With DFT-r2SCAN, we obtain for orthorhombic VIr2RuO8 [Cmm2] a density of states within about 0.4 eV of the Fermi energy of 0.384 states/eV per atom, a spin polarisation near the Fermi level of 25.63 % and a largest single-site spin moment (m_max) of 0.841 μB.
With DFT (LDA), we obtain for Zn_{Ni} in tetragonal Al4NiCo2Ir [P4/mmm] (substitution level 1/4) a density of states within about 0.4 eV of the Fermi energy of 0.463 states/eV per atom and a largest single-site spin moment (m_max) of 0.002 μB.
With DFT-PBEsol, we obtain for Al substituting for Sn in Cd6SnSb [P4/mmm] (1 in 4) (remark: doubtful) a density of states within about 0.4 eV of the Fermi energy of 0.345 states/eV per atom.
With DFT-PBEsol, we obtain for tetragonal TiGeSb [P4/nmm] a density of states within about 0.4 eV of the Fermi energy of 0.454 states/eV per atom.